First-principles data

## Hf-substituted perovskite SrTiO₃ (1 Hf on Ti sites per 4 formula units), (111) film at +2% biaxial strain, space group P1, pseudocubic axes a ≤ b ≤ c, single domain at 0 K and fixed strain
PBEsol results
remark: the same calculation in r2SCAN+rVV10 missed its lab check; a very soft mode makes the permittivity uncertain normal to the film; for one orientation of the dopants; the cell is polar, so this may be a frozen ferroelectric's response; omits the quantum motion that keeps real SrTiO3 non-polar
mean static permittivity: 68.6
static permittivity normal to the film: 75.3
static permittivity along a: 84.5
static permittivity along b: 74.4
static permittivity along c: 46.8

## Hf₀.₅Zr₀.₅O₂:Sm (Pca2₁, 6.25% cation-site substitution, 1.56% of O sites vacant for charge balance), stress-free, Hf₁₅Zr₁₅Sm₂O₆₃ SQS supercell, one configuration
r2SCAN+rVV10 results
mean static permittivity (at fixed strain): 23.3
static permittivity along the long axis a (at fixed strain): 20.2
static permittivity along b (at fixed strain): 24.4
static permittivity along the polar axis c (at fixed strain): 25.2

## charge-compensated Al-doped tetragonal Hf₀.₅Zr₀.₅O₂ (P42/nmc) with Al on 6.25% of cation sites and vacancies on 1.56% of O sites, in-plane lattice fixed to the polar phase's (001) plane at -2% biaxial strain, most stable orientation of this phase, one Hf₁₅Zr₁₅Al₂O₆₃ special quasirandom structure
PBEsol results
remark: the same calculation in r2SCAN+rVV10 missed its lab check; functionals disagree widely
mean static permittivity (at fixed strain): 40.7
static permittivity normal to the film (at fixed strain, with its fourfold axis in the film's plane): 54.9
lowest principal static permittivity (at fixed strain): 19.8
middle principal static permittivity (at fixed strain): 47.0
highest principal static permittivity (at fixed strain): 55.2

## monoclinic (P21/c) ZrO2 with Al on 12.5% of the cation sites, Si on 6.25% of the cation sites and compensating vacancies on 3.12% of the O sites, stress-free, one quasi-random Zr26Al4Si2O62 cell
PBEsol results
remark: linear only in small fields
mean static permittivity (at fixed strain): 20.9
lowest principal static permittivity (at fixed strain): 18.2
middle principal static permittivity (at fixed strain): 20.8
highest principal static permittivity (at fixed strain): 23.8

## t-phase Hf₀.₅Zr₀.₅O₂ (space group P42/nmc) with 6.25 cation% Ce, in-plane lattice fixed to the polar phase's (111) plane at +2% biaxial strain, most stable orientation of this phase, one Hf₁₅Zr₁₅Ce₂O₆₄ special quasirandom structure
PBEsol results
remark: the same calculation in r2SCAN+rVV10 missed its lab check; the tetragonal cell is distorted, and is tetragonal only on average
mean static permittivity (at fixed strain): 30.6
static permittivity normal to the film (at fixed strain, with its fourfold axis at about 55° to the film's normal): 27.7
lowest principal static permittivity (at fixed strain): 21.1
middle principal static permittivity (at fixed strain): 32.2
highest principal static permittivity (at fixed strain): 38.5

## rutile TiO₂/SiO₂ (110) superlattice, 2 and 1 cation planes in turn, stress-free, space group Cmmm, the ideal rutile cell's axes a ≤ b, single domain at 0 K and fixed strain
PBEsol results
remark: the same calculation in r2SCAN+rVV10 missed its lab check; functionals give different space groups; undoped rutile TiO2 comes out much too soft
mean static permittivity: 530
static permittivity normal to the layers: 36.5
static permittivity along a: 99.8
static permittivity along b: 99.8
static permittivity along c: 1400

## HfO₂:Mg (Pca2₁, 3.12% cation-site substitution, 1.56% of O sites vacant for charge balance), film orientation (001), -2% biaxial strain, Hf₃₁MgO₆₃ simulation cell, one quasi-random structure
r2SCAN+rVV10 results
remark: not checked against measurements
mean static permittivity (at fixed strain): 19.5
static permittivity normal to the film (at fixed strain): 21.0
mean optical permittivity: 4.68
static permittivity along the long axis a (at fixed strain): 17.2
static permittivity along b (at fixed strain): 20.1
static permittivity along the polar axis c (at fixed strain): 21.0

## vacancy-compensated In-doped HfO₂ (monoclinic, P21/c) with 6.25% In on cation sites and 1.56% vacancies on O sites, stress-free, Hf₃₀In₂O₆₃ SQS supercell, one configuration
r²SCAN results
mean static permittivity (at fixed strain): 17.4
lowest principal static permittivity (at fixed strain): 14.4
middle principal static permittivity (at fixed strain): 18.1
highest principal static permittivity (at fixed strain): 19.5

## HfO₂:Al,F (P21/c monoclinic) with 6.25% cation-site Al and 3.12% anion-site F, stress-free, Hf₃₀Al₂O₆₂F₂ SQS supercell, one configuration
PBEsol results
mean static permittivity (at fixed strain): 18.1
lowest principal static permittivity (at fixed strain): 14.9
middle principal static permittivity (at fixed strain): 19.0
highest principal static permittivity (at fixed strain): 20.4

## tetragonal P42/nmc phase of HfO₂ in which zirconium replaces 50% of the cations and fills consecutive cation planes normal to the polar phase's a axis one at a time, Hf₁₆Zr₁₆O₆₄ supercell, cell shape and volume relaxed to zero stress
LDA results
remark: the same calculation in r2SCAN+rVV10 missed its lab check; functionals disagree widely
mean static permittivity (at fixed strain): 48.0
lowest principal static permittivity (at fixed strain): 19.1
middle principal static permittivity (at fixed strain): 60.6
highest principal static permittivity (at fixed strain): 64.3

## ZrO₂:Er (Pca2₁, 6.25% cation-site substitution, 1.56% of O sites vacant for charge balance), film orientation (111), 0% biaxial strain, Zr₃₀Er₂O₆₃ simulation cell, one quasi-random structure
PBEsol results
remark: not checked against measurements
mean static permittivity (at fixed strain): 26.5
static permittivity normal to the film (at fixed strain): 26.2
mean optical permittivity: 5.42
static permittivity along the long axis a (at fixed strain): 22.3
static permittivity along b (at fixed strain): 28.3
static permittivity along the polar axis c (at fixed strain): 28.9

## aluminum- and gallium-doped Pca2_1 ZrO₂ with the two dopants on 3.12% and 3.12% of the cation sites respectively and 1.56% of the O sites vacant for charge compensation, stress-free, Zr₃₀AlGaO₆₃ SQS supercell, one configuration
PBEsol results
mean static permittivity (at fixed strain): 30.0
static permittivity along the long axis a (at fixed strain): 22.8
static permittivity along b (at fixed strain): 29.6
static permittivity along the polar axis c (at fixed strain): 37.5

## monoclinic (P21/c) HfO2 with Ti on 12.5% of the cation sites, clamped to the polar phase's (001) plane at +2% biaxial strain, in its own lowest orientation, one quasi-random Hf28Ti4O64 cell
PBEsol results
remark: not checked against measurements
mean static permittivity (at fixed strain): 20.4
static permittivity normal to the film (at fixed strain, with its long axis in the film's plane and its twofold axis in the film's plane): 24.0
mean optical permittivity: 5.22
lowest principal static permittivity (at fixed strain): 16.4
middle principal static permittivity (at fixed strain): 20.7
highest principal static permittivity (at fixed strain): 24.1

## polar orthorhombic (Pca21) HfO2 with Si on 3.12% of the cation sites and Ti on 3.12% of the cation sites, stress-free, one quasi-random Hf30SiTiO64 cell
r²SCAN results
mean static permittivity (at fixed strain): 24.2
static permittivity along the long axis a (at fixed strain): 19.9
static permittivity along b (at fixed strain): 26.5
static permittivity along the polar axis c (at fixed strain): 26.1

## gallium- and scandium-doped Pca2_1 ZrO₂ with the two dopants on 3.12% and 3.12% of the cation sites respectively and 1.56% of the O sites vacant for charge compensation, stress-free, Zr₃₀GaScO₆₃ SQS supercell, one configuration
r²SCAN results
mean static permittivity (at fixed strain): 26.3
static permittivity along the long axis a (at fixed strain): 21.9
static permittivity along b (at fixed strain): 27.3
static permittivity along the polar axis c (at fixed strain): 29.9

## scandium- and vanadium-doped TiO₂ anatase (1 Sc and 1 V in place of titanium in 8 formula units), stress-free P4̄2m cell, most stable atomic arrangement found, axes from the ideal anatase lattice (a ≤ b), evaluated for a single domain at 0 K with strain clamped
r2SCAN+rVV10 with PBEsol's Born charges and ε∞ results
remark: this method missed its lab check
mean static permittivity: 49.1
static permittivity along a: 58.1
static permittivity along b: 58.1
static permittivity along c: 31.0

## a (001) superlattice of rutile TiO2 and GeO2, 3 and 3 cation planes in turn, stress-free, space group Amm2, the ideal rutile cell's axes a ≤ b, single domain at 0 K and fixed strain
LDA results
remark: the same calculation in r2SCAN+rVV10 missed its lab check; the cell is polar, so this may be a frozen ferroelectric's response; undoped rutile TiO2 comes out much too soft
mean static permittivity: 37.3
static permittivity normal to the layers: 25.4
static permittivity along a: 43.3
static permittivity along b: 43.3
static permittivity along c: 25.4

## vacancy-compensated Y-doped ZrO₂ (monoclinic, P21/c) with 6.25% Y on cation sites and 1.56% vacancies on O sites, in-plane lattice fixed to the polar phase's (001) plane at -2% biaxial strain, most stable orientation of this phase, one Zr₃₀Y₂O₆₃ special quasirandom structure
r2SCAN+rVV10 results
remark: not checked against measurements
mean static permittivity (at fixed strain): 18.4
static permittivity normal to the film (at fixed strain, with its long axis along the film's normal and its twofold axis in the film's plane): 16.0
mean optical permittivity: 4.82
lowest principal static permittivity (at fixed strain): 15.8
middle principal static permittivity (at fixed strain): 19.2
highest principal static permittivity (at fixed strain): 20.2

## rutile TiO₂/GeO₂ (110) superlattice, 3 and 1 cation planes in turn, stress-free, space group Pmmm, the ideal rutile cell's axes a ≤ b, single domain at 0 K and fixed strain
PBEsol results
remark: the same calculation in r2SCAN+rVV10 missed its lab check; undoped rutile TiO2 comes out much too soft
mean static permittivity: 316
static permittivity normal to the layers: 56.6
static permittivity along a: 92.4
static permittivity along b: 92.4
static permittivity along c: 760

## perovskite SrTiO3 with 3 Hf for Ti in 8 formula units, one quasi-random cell, stress-free, space group P1, pseudocubic axes a ≤ b ≤ c, single domain at 0 K and fixed strain
PBEsol results
remark: the same calculation in r2SCAN+rVV10 missed its lab check; the cell is polar, so this may be a frozen ferroelectric's response; omits the quantum motion that keeps real SrTiO3 non-polar
mean static permittivity: 66.0
static permittivity along a: 67.9
static permittivity along b: 69.9
static permittivity along c: 60.2

## gadolinium and scandium co-doped monoclinic ZrO₂ (P21/c) on 3.12% and 3.12% of cation sites respectively, with 1.56% of O sites vacant for charge compensation, stress-free, Zr₃₀GdScO₆₃ SQS supercell, one configuration
r2SCAN+rVV10 results
mean static permittivity (at fixed strain): 19.5
lowest principal static permittivity (at fixed strain): 16.2
middle principal static permittivity (at fixed strain): 20.5
highest principal static permittivity (at fixed strain): 22.0

## rutile modification of TiO₂, (101) film coherently strained to MoO₂, space group P1, axes of the ideal rutile cell, single domain at 0 K and constant strain
r2SCAN+rVV10 with PBEsol's Born charges and ε∞ results
remark: this method missed its lab check; undoped rutile TiO2 comes out much too soft
mean static permittivity: 133
static permittivity normal to the film: 124
static permittivity along a: 96.4
static permittivity along b: 113
static permittivity along c: 189

## Hf₀.₅Zr₀.₅O₂:Sr (Pca2₁, 6.25% cation-site substitution, 3.12% of O sites vacant for charge balance), film orientation (001), 0% biaxial strain, Hf₁₅Zr₁₅Sr₂O₆₂ simulation cell, one quasi-random structure
PBEsol results
remark: not checked against measurements
mean static permittivity (at fixed strain): 24.5
static permittivity normal to the film (at fixed strain): 26.3
mean optical permittivity: 5.19
static permittivity along the long axis a (at fixed strain): 22.0
static permittivity along b (at fixed strain): 25.1
static permittivity along the polar axis c (at fixed strain): 26.3

## polar orthorhombic (Pca21) HfO2 with Zr on 25% of the cation sites, with the dopants filling adjacent cation planes in turn, normal to the polar phase's b axis, stress-free, Hf24Zr8O64 cell
r2SCAN+rVV10 results
mean static permittivity (at fixed strain): 21.9
static permittivity along the long axis a (at fixed strain): 19.4
static permittivity along b (at fixed strain): 23.8
static permittivity along the polar axis c (at fixed strain): 22.5

## magnesium- and tantalum-doped TiO₂ anatase (2 Mg and 4 Ta in place of titanium in 12 formula units), stress-free P1̄ cell, most stable atomic arrangement found, axes from the ideal anatase lattice (a ≤ b), evaluated for a single domain at 0 K with strain clamped
PBEsol results
remark: the same calculation in r2SCAN+rVV10 missed its lab check
mean static permittivity: 36.8
static permittivity along a: 49.4
static permittivity along b: 41.0
static permittivity along c: 20.1

## defective anatase TiO₂ (16 f.u. cell, 2 O → N, 1 O vacancy), lowest arrangement found, stress-free, space group Pm, the ideal anatase cell's axes a ≤ b, single domain at 0 K and fixed strain
PBEsol results
remark: the same calculation in r2SCAN+rVV10 missed its lab check
mean static permittivity: 44.1
static permittivity along a: 46.5
static permittivity along b: 58.5
static permittivity along c: 27.3

## perovskite SrTiO3 with 1 Zr for Ti in 4 formula units, (110) film at +2% biaxial strain, space group P1, pseudocubic axes a ≤ b, single domain at 0 K and fixed strain
r2SCAN+rVV10 with PBEsol's Born charges and ε∞ results
remark: this method missed its lab check; for one orientation of the dopants; the cell is polar, so this may be a frozen ferroelectric's response; omits the quantum motion that keeps real SrTiO3 non-polar
mean static permittivity: 66.6
static permittivity normal to the film: 74.7
static permittivity along a: 83.6
static permittivity along b: 69.8
static permittivity along c: 46.3

## t-phase HfO₂ (space group P42/nmc) with 6.25 cation% Ce, in-plane lattice fixed to the polar phase's (111) plane at +2% biaxial strain, most stable orientation of this phase, one Hf₃₀Ce₂O₆₄ special quasirandom structure
r²SCAN results
remark: the same calculation in r2SCAN+rVV10 missed its lab check; the tetragonal cell is distorted, and is tetragonal only on average
mean static permittivity (at fixed strain): 25.3
static permittivity normal to the film (at fixed strain, with its fourfold axis at about 55° to the film's normal): 24.8
lowest principal static permittivity (at fixed strain): 19.3
middle principal static permittivity (at fixed strain): 27.5
highest principal static permittivity (at fixed strain): 29.2

## HfO₂ with the monoclinic P21/c structure and dual cation substitution by Y (3.12%) and Nb (3.12%), stress-free, Hf₃₀YNbO₆₄ SQS supercell, one configuration
r²SCAN results
mean static permittivity (at fixed strain): 18.1
lowest principal static permittivity (at fixed strain): 14.8
middle principal static permittivity (at fixed strain): 18.8
highest principal static permittivity (at fixed strain): 20.7

## rutile TiO₂ with 1 Ti replaced by Lu and 1 O by F in a supercell of 8 formula units, lowest-energy config. found, zero-stress cell, s.g. Imm2, ideal-rutile axes a ≤ b, monodomain, const. strain, 0 K
PBEsol results
remark: the same calculation in r2SCAN+rVV10 missed its lab check; undoped rutile TiO2 comes out much too soft
mean static permittivity: 97.1
static permittivity along a: 100
static permittivity along b: 100
static permittivity along c: 90.8

## rutile TiO₂/SnO₂ (001) superlattice, 1 and 3 cation planes in turn, stress-free, space group Cmmm, the ideal rutile cell's axes a ≤ b, single domain at 0 K and fixed strain
LDA results
remark: the same calculation in r2SCAN+rVV10 missed its lab check; undoped rutile TiO2 comes out much too soft
mean static permittivity: 20.1
static permittivity normal to the layers: 18.6
static permittivity along a: 20.8
static permittivity along b: 20.8
static permittivity along c: 18.6

## vacancy-compensated Sr-doped HfO₂ (monoclinic, P21/c) with 6.25% Sr on cation sites and 3.12% vacancies on O sites, in-plane lattice fixed to the polar phase's (111) plane at +2% biaxial strain, most stable orientation of this phase, one Hf₃₀Sr₂O₆₂ special quasirandom structure
r²SCAN results
remark: not checked against measurements
mean static permittivity (at fixed strain): 18.9
static permittivity normal to the film (at fixed strain, with its long axis at about 55° to the film's normal, its twofold axis at about 55° to the film's normal and the normal within its obtuse angle): 20.4
mean optical permittivity: 4.54
lowest principal static permittivity (at fixed strain): 15.8
middle principal static permittivity (at fixed strain): 20.1
highest principal static permittivity (at fixed strain): 20.8